[HSE06] NaTi2SbO6 [No. 99]: computed lowest direct bandgap = 4.30 eV, computed band-gap energy (incl. SOC) = 3.16 eV, computed direct band gap with SOC = 4.25 eV
[r2SCAN+rVV10] Cs2Ho2PaS6 [No. 12] (remark: 4f levels left out): computed lowest direct bandgap = 0.67 eV, computed band-gap energy (incl. SOC) = 0.55 eV
[HSE06] BaAs [P-62m]: computed lowest direct bandgap = 1.10 eV, computed band-gap energy (incl. SOC) = 0.89 eV
[HSE06] Na2AgAlP2 [No. 72]: computed lowest direct bandgap = 1.77 eV, computed band-gap energy (incl. SOC) = 1.77 eV
[HSE06] LiCuInF6 [No. 102]: computed lowest direct bandgap = 4.47 eV
[HSE06] ErCdNpO6 [No. 102] (remark: 4f levels left out): computed lowest direct bandgap = 2.98 eV, computed band-gap energy (incl. SOC) = 2.52 eV, computed direct band gap with SOC = 2.53 eV
[HSE06] SrTe2O6 [No. 149]: computed lowest direct bandgap = 3.76 eV, computed band-gap energy (incl. SOC) = 3.19 eV, computed direct band gap with SOC = 3.58 eV
[HSE06] Li2UTiS4 [No. 10]: computed lowest direct bandgap = 0.98 eV